Computed values

[HSE06+D3(BJ)] ZnBiI in #63: atomic volume = 34 A^3/atom
[DFT (PBEsol)] Sc4InGaC2 in #187: atomic volume = 17 A^3/atom